Simulation summary

Task: estimate the r²SCAN result for La8Cu3O16 (P1, triclinic).
Answer: number of electrons in occupied 5d states per La atom 1.1, DOS-weighted average of E − E_VBM over occupied La 5d states -3.02 eV, number of electrons in occupied 4f states per La atom 0.2, DOS-weighted average of E − E_VBM over occupied La 4f states -2.16 eV, number of electrons in occupied 3d states per Cu atom 9.1 and DOS-weighted average of E − E_VBM over occupied Cu 3d states -3.16 eV

Task: estimate the r²SCAN result for La3Rh2Ga9 (Immm, orthorhombic).
Answer: bare Drude plasma energy 2.68 eV, minimum Drude plasma frequency over polarization directions 2.51 eV, lowest bulk plasmon energy 14.06 eV, solar-weighted absorptance of an optically thick sample 43 %, visible light transmittance of a 10 nm film 17 % and hyperbolic bandwidth 0.00 eV

Q: What does r²SCAN give for La4YCu5 (P4/mmm, tetragonal)?
A: The real part of the dielectric function at 633 nm is -1.8 and the imaginary relative permittivity (2nk) at 633 nm is 13.

Q: What does r2SCAN+U give for Fe2ScOsO8 (Cmmm, orthorhombic)?
A: The separation of the two highest valence bands in the VBM spin channel is 0.24 eV.

Q: What does r2SCAN+rVV10 give for orthorhombic Sb2S3?
A: The C44 is 31.8 GPa, the C55 is 13.5 GPa and the C66 is 9.0 GPa.

Q: What does r²SCAN give for Sc4Pt2Cu (R-3m, rhombohedral)?
A: The reflectance at 450 nm is 32 %, the reflectance at 550 nm is 37 %, the reflectance at 633 nm is 52 % and the reflectance at 650 nm is 54 %.

Q: What does r²SCAN give for La2CoIr4P3 (P-4m2)?
A: The mean atoms-in-molecules (AIM) charge on La is 1.60 e, the mean atoms-in-molecules (AIM) charge on Co is 0.36 e, the mean atoms-in-molecules (AIM) charge on Ir is -0.68 e and the mean atoms-in-molecules (AIM) charge on P is -0.28 e.

Q: What does r²SCAN give for TiO2(B) (C2/m, monoclinic)?
A: The n-type DOS effective mass is 3.0 m_0, the 300 K effective density of conduction-band states NC is 1.3e+20 cm^-3, the energy difference between the first and second conduction bands is 0.16 eV, the effective mass of a hole (m*h) is 5.7 m_0, the hole DOS effective mass is 9.0 m_0 and the valence-band effective DOS at 300 K is 6.8e+20 cm^-3.
Measurements on TiO2 (anatase, I41/amd) find a hole mass of 0.8 m_e (298 K).

Task: estimate the r²SCAN result for Gd3CuGeS7 (P63, hexagonal).
Answer: calculated band gap 1.97 eV

Q: What does r²SCAN give for UNiGa5 (P4/mmm, tetragonal)?
A: The 400–700 nm absorption cross section per volume of a sphere in water in the small-particle limit is 12 μm²/μm³ and the 700–1350 nm absorption cross section per volume of a sphere in water in the small-particle limit is 4.0 μm²/μm³.

Task: estimate the r2SCAN shifted to the HSE06 gap result for Li4PbPdO6 (C2, monoclinic).
Answer: lowest photon energy with direct absorption coefficient α_dir ≥ 1 μm⁻¹ 3.95 eV, calculated absorption onset energy minus bandgap 0.42 eV, lowest photon energy with direct absorption coefficient α_dir ≥ 10 μm⁻¹ 4.13 eV, direct absorption coefficient at 589 nm 0.00 per μm and ideal solar conversion efficiency of a 0.5 micron thick PV cell without phonon-assisted absorption 0.1 %

Q: What does HSE06 give for Hf3Pt3Sb4 (I-43d, cubic)?
A: The calculated smallest direct gap is 1.49 eV, the calculated band gap including spin-orbit coupling is 1.07 eV and the calculated SOC-corrected minimum direct gap is 1.34 eV.